Calculated properties

Sc3Ni2 [R-3] / r²SCAN / energy of the cheapest swap of two unlike atoms: 1.19 eV
Pb3O4 [P42/mbc] / r²SCAN+rVV10 / formation energy: -1.20 eV per atom; vs measured: formation enthalpy -718.4 kJ/mol, or -1.064 eV/atom (298.15 K)
Sc<sub>10</sub>Ge<sub>3</sub>Te<sub>3</sub> [P-62m] / r²SCAN / magnetic moment: 0.20 μB per atom
Nb<sub>4</sub>Ge<sub>2</sub>C [Fd-3m], (111)-oriented surface / r²SCAN / surface energy: 2.02 J/m²
Pt<sub>32</sub>B [P-43m], spin polarisation off / r²SCAN / formation energy: 0.02 eV per atom
BaAu<sub>3</sub>In<sub>3</sub> [Pmmn], (121)-oriented surface / r²SCAN / adsorption energy of whole NH3 in r2SCAN: -0.75 eV
Ge<sub>4</sub>Te<sub>3</sub>Se [P2/c] / r²SCAN+rVV10 / volume: 25.9 Å³ per atom
VP<sub>4</sub> [C2/c] / HSEsol / formation energy: -0.55 eV per atom